Calculated properties

compound & theory & remark & adsorption energy referenced to the isolated gas-phase atom (negative if bound) [eV] \\
\hline
single Ag atom adsorbed on Cu(111) & RPBE & the same calculation in r2SCAN+rVV10 missed its lab check on metal adatoms & -1.846 \\
a single Ir adatom on Mo(110) & RPBE & the same calculation in r2SCAN+rVV10 missed its lab check on metal adatoms & -6.699 \\
single Cu atom adsorbed on the W(110) surface at a biaxial tensile strain of 1.5% & RPBE & the same calculation in r2SCAN+rVV10 missed its lab check on metal adatoms & -3.122 \\
isolated Co adatom on Ru(0001) under 3% biaxial compressive strain & RPBE & the same calculation in r2SCAN+rVV10 missed its lab check on metal adatoms & -3.418 \\